DFT results

[DFT (PBEsol)] NiHf2Ge2 in C2/m, (010) facet, 3.9-Å-thick slab: density of electronic states g(E) within roughly 0.2 eV on either side of the Fermi level = 0.784 states/eV per atom
[PET-OMAD-S (machine-learned potential)] ReNb8N9 in Cm, intermediate pair (remark: doubtful: the cell, or its vacuum, may be too small for this result): defect–defect interaction energy (negative if attractive) = -0.054 eV